First-principles data

When C (space group Fd-3m, No. 227) (+1.2% biaxial strain in the (001) plane) is calculated with AM05, the calculated minimum vertical band gap is 5.235 eV. In the lab, unstrained C (diamond, Fd-3m) shows a smallest direct gap of 7.5 eV (approximate).

When Ge1 Hf2 O8 Si1 (space group Imm2, No. 44) is calculated with LDA, the calculated minimum vertical band gap is 2.386 eV.

When zirconium silicide (ZrSi) (space group Cmmm, No. 65) is calculated with MACE-MPA-0 (machine-learned potential), the lowest q = 0 optical phonon frequency ν_opt (minus sign if imaginary) is 106.9 cm⁻¹.

When Ga4AsP3 (space group P-43m) is calculated with PBEsol, the calculated minimum vertical band gap is 1.153 eV.

When SnPd4Te5Se5 (space group P3m1) (-2.25% uniaxial strain along [1-100]) is calculated with rev-vdW-DF2, the cell volume per atom is 23 Å³/atom.

We ran LDA on Al1 As2 B3 N2 (space group P3m1, No. 156) and found that its density of electronic states g(E) within roughly 0.2 eV on either side of the Fermi level is 0.218 states/eV per atom.

When a sheet of WVS4 (+1.5% biaxial strain in its plane) is calculated with PBEsol, the density of electronic states g(E) within roughly 0.2 eV on either side of the Fermi level is 0.481 states/eV per atom, the energy relative to the unstrained structure is 5.232 meV/atom and the mean in-plane stress (σxx + σyy)/2 (negative in compression) is 2.225 N/m.

When Mg1 N4 Si2 Zn1 (space group P2_1, No. 4) (-1.5% uniaxial strain along [001]) is calculated with PBE, the energy relative to the unstrained structure is 1.956 meV/atom and the uniaxial stress (tension positive) is -3.844 GPa.